[DFT (r2SCAN)] Rh-site Ti at the coincidence interface of RhAl(110) on O-terminated α-quartz SiO2(0001), one solute atom per 1.25 nm², with SiO2 strained 0.9% and -1.1% to fit a 10:6 surface-cell match at 0° rotation (remark: not checked against measurements; an idealized interface, with no sites tried inside the SiO2; the partner has distorted; the conductor would break within itself first; the fracture surfaces are metastable; the bare oxygen-rich face may have a lower form): free-surface segregation energy from a substitutional site in bulk RhAl (negative if bound), solute on the RhAl fracture surface = -3.83 eV